DFT results

Q: What does ωB97X-D3(BJ) give for the reactant complex of the gas-phase reaction HfCpCl3 + Si(OH)2(OSiH3)2 → Hf(OSi(OH)(OSiH3)2)Cl3 + CpH (singlet; second reactant: a molecular model of a geminal silanol; surface modeled: silica)?
A: The H–C distance (bond formed in the reaction) is 3.47 Å and the H-C MBO (bond formed on reaction) is 0.00.

Task: estimate the HSE06-D3(BJ)//r2SCAN+rVV10 result for the etch step (*Ge)SiHF2 + HCl(g) → *GeH + SiHClF2(g) (HCl breaking the last Si-Ge back bond) on Ge(111), with one H on each top Ge atom (1.25 nm² cell) (remark: not checked against measurements).
Answer: ΔE_ads prior to reaction (< 0 when bound) -0.23 eV, E_rxn (non-interacting products minus non-interacting reactants) -0.56 eV, adsorbed product complex energy with respect to the isolated reactants -0.81 eV and desorption energy of the gas-phase product 0.25 eV